Simulation summary

formula & case & theory & remark & result \\
\hline
Ti at the coincidence interface of Rh(111) with Al-terminated α-Al2O3(0001) & one solute atom per 0.75 nm², matched at 3:1 surface cells, rotated by 30°, Al2O3 strained by -2.2% and -2.2% & DFT (r2SCAN) & this method missed its lab check; an idealized interface, with no sites tried inside the Al2O3; the cell's two interfaces act on each other across the thin layer; the host has moments that may be an artifact & Rice-Wang change in work of separation per solute atom, solute on the Rh fracture surface (negative if embrittling) -0.06 eV; change in work of separation per area for cleavage that leaves the solute on rhodium -0.01 J m-2 \\
Cu(Mn) Σ11 (332)/[1$\bar{1}$0] symmetric tilt grain boundary, fcc Cu host with Mn at the boundary & 1 solute atom per 1.20 nm² & RPBE & only its sign in r2SCAN was checked against measurements & Rice-Wang change in work of separation per solute atom, solute at its most stable site on either fracture surface (negative if embrittling) 0.18 eV \\
hafnium segregated at the Cu(111)∥Ru(0001) coincidence interface & one solute per 0.72 nm² of interface, lattice-matched at 13:12 surface cells with a 16.1° twist, mismatch strain of -2.7% and -2.7% taken up by Ru & DFT (PBEsol) & the same calculation in r2SCAN missed its lab check; an idealized interface, with no sites tried inside the Ru; the conductor would break within itself first & Rice-Wang change in work of separation per solute atom, solute on the Ru fracture surface (negative if embrittling) 0.30 eV \\
boron at the Σ17 (530)[001] symmetric tilt boundary of bcc Mo & 1 solute atom per 0.87 nm² & DFT (r2SCAN) & only its sign was checked against measurements & Rice-Wang change in work of separation per solute atom, solute at its most stable site on either fracture surface (negative if embrittling) 0.17 eV; change in work of separation per unit area (solute at its most stable site on either fracture surface) 0.03 J m-2 \\
interstitial C at the coincidence interface of B20 CoSi(001) with Ta-terminated WC-type TaN(0001) & one solute atom per 1.54 nm², matched at 8:21 surface cells, rotated by 0°, TaN strained by -0.5% and -1.5% & DFT (r2SCAN) & this method missed its lab check; an idealized interface, with no sites tried inside the TaN; the host has moments that may be an artifact; the interface was relaxed in a higher electronic state; a lower, rearranged form isn't counted; the conductor would break within itself first & Rice-Wang strengthening energy per solute atom (positive = strengthening, negative = embrittling), solute remaining on the CoSi surface 1.00 eV; solute-induced change in the work of separation per unit area, with the solute left on the CoSi fracture surface 0.10 J m-2 \\
carbon at the coincidence-lattice interface of rhodium (111) with the tantalum-terminated (0001) face of WC-type TaN & interfacial solute density of one atom per 1.00 nm², 16:13 surface cells in coincidence at 13.9°, TaN side strained by 1.5% and 1.5% & RPBE & the same calculation in r2SCAN missed its lab check; an idealized interface, with no sites tried inside the TaN; the conductor would break within itself first & Rice-Wang change in work of separation per solute atom, solute on the Rh fracture surface (negative if embrittling) 0.02 eV \\
W substituting for Ir at the Σ3 (111)[1$\bar{1}$0] symmetric tilt grain boundary in IrAl with the CsCl structure & 1 solute atom per 0.62 nm² & DFT (PBEsol) & not checked against measurements; the fracture surfaces are metastable & ΔW$_{sep}$ per solute atom (Rice-Wang), as-cleaved solute site, negative for embrittlement 0.49 eV \\
Rh(N) Σ11 (113)/[1$\bar{1}$0] symmetric tilt grain boundary, fcc Rh host with N at the boundary & 1 solute atom per 0.84 nm² & RPBE & only its sign in r2SCAN was checked against measurements & Rice-Wang change in work of separation per solute atom, solute at its most stable site on either fracture surface (negative if embrittling) -1.78 eV \\
Al-site P at the commensurate NiAl(110)/TaN(0001) heterointerface, with TaN in the WC structure type and Ta-terminated & interfacial solute density of one atom per 1.51 nm², 13:20 surface cells in coincidence at 16.1°, TaN side strained by 1.5% and -0.6% & DFT (r2SCAN) & this method missed its lab check; an idealized interface, with no sites tried inside the TaN; the host has moments that may be an artifact; the conductor would break within itself first & Rice-Wang strengthening energy per solute atom (positive = strengthening, negative = embrittling), solute remaining on the TaN surface 0.45 eV; solute-induced change in the work of separation per unit area, with the solute left on the TaN fracture surface 0.05 J m-2 \\
Mn at the Cu(111)‖3C-SiC(111) coincidence interface, SiC being Si-terminated & interfacial solute density of one atom per 0.72 nm², 13:9 surface cells in coincidence at 13.9°, SiC side strained by -1.4% and -1.4% & DFT (r2SCAN) & this method missed its lab check; an idealized interface, with no sites tried inside the SiC; may not be fully relaxed; the conductor would break within itself first; includes a transfer of charge that parted faces wouldn't have & Rice-Wang strengthening energy per solute atom (positive = strengthening, negative = embrittling), solute remaining on the SiC surface 0.11 eV; solute-induced change in the work of separation per unit area, with the solute left on the SiC fracture surface 0.02 J m-2 \\
B substituting for Si at the tetragonal MoSi$_2$(110)/Ta-terminated WC-type TaN(0001) coincidence interface & interfacial solute density of one atom per 0.71 nm², 4:9 surface cells in coincidence at 0.1°, TaN side strained by 2.8% and 2.5% & DFT (r2SCAN) & this method missed its lab check; an idealized interface, with no sites tried inside the TaN; the host has moments that may be an artifact; the conductor would break within itself first & Rice-Wang strengthening energy per solute atom (positive = strengthening, negative = embrittling), solute remaining on the TaN surface 0.13 eV; solute-induced change in the work of separation per unit area, with the solute left on the TaN fracture surface 0.03 J m-2 \\
aluminum at the coincidence-lattice interface of molybdenum (110) with the tantalum-terminated (0001) face of WC-type TaN & interfacial solute density of one atom per 1.05 nm², 15:14 surface cells in coincidence at 0.4°, TaN side strained by 1.4% and -0.7% & DFT (PBEsol) & the same calculation in r2SCAN missed its lab check; an idealized interface, with no sites tried inside the TaN & Rice-Wang strengthening energy per solute atom (positive = strengthening, negative = embrittling), solute remaining on the TaN surface 0.48 eV \\
Mo segregant at the coincidence interface between Cu(111) and β-Si$_3$N$_4$(0001) & interfacial solute density of one atom per 0.50 nm², 9:1 surface cells in coincidence at 0°, Si$_3$N$_4$ side strained by -0.3% and -0.3% & DFT (r2SCAN) & this method missed its lab check; an idealized interface, with no sites tried inside the Si3N4; the conductor would break within itself first; the fracture surfaces are metastable; includes a transfer of charge that parted faces wouldn't have & Rice-Wang strengthening energy per solute atom (positive = strengthening, negative = embrittling), solute remaining on the Si$_3$N$_4$ surface -0.53 eV; solute-induced change in the work of separation per unit area, with the solute left on the Si$_3$N$_4$ fracture surface -0.17 J m-2 \\
Si-site Mo at the (011) twin boundary in the C54 phase of TiSi$_2$ & one solute atom per 1.13 nm², Miller indices for the setting with short a, intermediate b and long c & DFT (r2SCAN) & not checked against measurements; the fracture surfaces are metastable & Rice-Wang change in work of separation per solute atom, solute at its most stable site on either fracture surface (negative if embrittling) -0.42 eV; change in work of separation per unit area (solute at its most stable site on either fracture surface) -0.06 J m-2; fracture-surface segregation energy, lowest over the sites of both surfaces, relative to substitutional solute in bulk TiSi$_2$ (negative = attractive) -0.78 eV \\
H interstitial at the Σ5 (310)/[001] symmetric tilt GB in CoSi$_2$ (fluorite structure) & 1 solute atom per 0.89 nm² & DFT (PBEsol) & not checked against measurements; the fracture surfaces are metastable & Rice-Wang change in work of separation per solute atom, solute at its most stable site on either fracture surface (negative if embrittling) -0.47 eV \\
Mg replacing Cu at the (101)[010] STGB in θ-CuAl$_2$ & 1 solute atom per 0.92 nm² & DFT (r2SCAN) & not checked against measurements; a lower structure of the clean boundary exists & Rice-Wang change in work of separation per solute atom, solute at its most stable site on either fracture surface (negative if embrittling) -1.23 eV; change in work of separation per unit area (solute at its most stable site on either fracture surface) -0.21 J m-2; fracture-surface segregation energy, lowest over the sites of both surfaces, relative to substitutional solute in bulk CuAl$_2$ (negative = attractive) -1.58 eV \\
Sn at the Cu/SiO$_2$ coincidence phase boundary, (111) plane of Cu against the O-terminated (0001) plane of α-quartz SiO$_2$ & interfacial solute density of one atom per 0.66 nm², 4:1 surface cells in coincidence at 0°, SiO$_2$ side strained by 2.8% and 2.8% & DFT (r2SCAN) & this method missed its lab check; an idealized interface, with no sites tried inside the SiO2; the conductor would break within itself first; the bare oxygen-rich face may have a lower form & Rice-Wang change in work of separation per solute atom, solute on the Cu fracture surface (negative if embrittling) -1.18 eV; change in work of separation per area for cleavage that leaves the solute on copper -0.28 J m-2 \\
Ti at the coincidence interface of Ir(111) with Ti-terminated TiN(111) & one solute atom per 1.02 nm², matched at 16:13 surface cells, rotated by 13.9°, TiN strained by 0.8% and 0.8% & DFT (PBEsol) & the same calculation in r2SCAN missed its lab check; an idealized interface, with no sites tried inside the TiN; the conductor would break within itself first & Rice-Wang strengthening energy per solute atom (positive = strengthening, negative = embrittling), solute remaining on the TiN surface 3.52 eV \\
interfacial Ti in the Cu(111)/bcc-Ta(110) coincidence-lattice supercell & one solute per 0.78 nm² of interface, lattice-matched at 14:10 surface cells with a 10.2° twist, mismatch strain of 3.1% and -2.7% taken up by Ta & RPBE & the same calculation in r2SCAN missed its lab check; an idealized interface, with no sites tried inside the Ta; the conductor would break within itself first & Rice-Wang change in work of separation per solute atom, solute on the Ta fracture surface (negative if embrittling) 0.87 eV \\
interstitial C at the coincidence interface of C54 TiSi2(001) with two sheets of graphene & one solute atom per 0.59 nm², matched at 1:4 surface cells, rotated by 0.1°, graphene strained by -2.8% and -3.4%, with a the shortest axis and c the longest & RPBE+D4 & the same calculation in r2SCAN missed its lab check; an idealized interface, with no sites tried inside the graphene & Rice-Wang strengthening potency per solute atom for solute remaining on graphene after fracture (negative for an embrittler) 5.69 eV \\
oxygen at the (10$\bar{1}$1)[1$\bar{2}$10] symmetric tilt grain boundary in hcp ruthenium & 1 solute atom per 0.66 nm² & DFT (PBEsol) & only its sign in r2SCAN was checked against measurements & ΔW$_{sep}$ per solute atom (Rice-Wang), as-cleaved solute site, negative for embrittlement -3.33 eV \\
Ni_Mo at the (112)[1$\bar{1}$0] symmetric tilt grain boundary in C11b MoSi$_2$ & 1 solute atom per 0.82 nm² & RPBE & not checked against measurements & Rice-Wang change in work of separation per solute atom, solute at its most stable site on either fracture surface (negative if embrittling) -1.59 eV \\
Cl on the Si sublattice at the Σ3 (111)[1$\bar{1}$0] symmetric tilt GB of CaF2-type NiSi$_2$ & 1 solute atom per 0.88 nm² & DFT (r2SCAN) & not checked against measurements & Rice-Wang change in work of separation per solute atom, solute at its most stable site on either fracture surface (negative if embrittling) -1.97 eV; change in work of separation per unit area (solute at its most stable site on either fracture surface) -0.36 J m-2; fracture-surface segregation energy, lowest over the sites of both surfaces, relative to substitutional solute in bulk NiSi$_2$ (negative = attractive) -4.08 eV \\
C segregated at the Σ9 (221)[1$\bar{1}$0] symmetric tilt grain boundary in fcc Ir & 1 solute atom per 0.89 nm² & RPBE & only its sign in r2SCAN was checked against measurements & Rice-Wang change in work of separation per solute atom, solute at its most stable site on either fracture surface (negative if embrittling) -0.58 eV \\